First-principles data

crystal; case; theory; remark; log10 of the pre-exponential factor for the reaction from the adsorbed state in s⁻¹ at 250 °C; log10(k/s⁻¹) from the adsorbed state at 250 °C
methyl-terminated amorphous SiO2 with residual OH (2.8 Si-CH3 and 1.4 OH per nm²), a model of SiOCH; "reaction O-[C4H12NSi]* + Ru(EtCp)(dmpd) → O-Ru(EtCp)* + [C4H12NSi]dmpd (Ru(EtCp)(dmpd) = (2,4-dimethylpentadienyl)(ethylcyclopentadienyl)ruthenium) at a full inhibitor layer of bis(dimethylamino)dimethylsilane (bound by SiMe2(NMe2)2 + H* → SiC4H12N* + C2H7N; 0.7 per nm²), cell footprint 1.45 nm², gas pressure set to 10 Pa"; transition-state theory on r2SCAN+rVV10; "not checked against measurements; a higher saddle may lie on the way; one patch of a glass that a learned potential made; the slab may have a lower form; with estimated vibrations"; 13.7; -17.9
bare W(110) slab; "reaction Mo(NtBu)2(NMe2)2 → Mo(NtBu)(NMe2)2* + NtBu* (Mo(NtBu)2(NMe2)2 = bis(tert-butylimido)bis(dimethylamido)molybdenum) at a full inhibitor layer of trimethoxy(propyl)silane (bound by Si(nPr)(OMe)3 → SiC5H13O2* + CH2O* + ½ H2; 2.0 per nm²), less one molecule per cell,, cell footprint 1.48 nm², gas pressure set to 10 Pa"; transition-state theory on r2SCAN+rVV10; "not checked against measurements; a higher saddle may lie on the way; the reference layer relaxed to a lower form; with estimated vibrations"; 13.0; -4.6